formula & symmetry & system & theory & result \\
\hline
CuAlCl4 & I-4 & Ti_{Al}, sublattice concentration 1/5 & PBEsol & net spin moment of the cell 1 μB; largest spin moment on one atom 0.795 μB \\
spinel Mg2VO4 & - & Cu_{Mg}, sublattice concentration 1/8 & PBEsol & density of states within about 0.4 eV of the Fermi level 0.342 states/eV per atom; spin polarisation near the Fermi level 97.23 %; net spin moment of the cell 3 μB; largest spin moment on one atom 0.729 μB \\
(11-20) InAl3PAs3 surface & R3m & slab thickness = 8.1 Å & r²SCAN & electron affinity 4.03 eV \\
(0 1 0) IrTe5 surface & C2/m & slab thickness = 6.1 Å & r²SCAN+SOC & density of states within about 0.2 eV of the Fermi level 0.543 states/eV per atom \\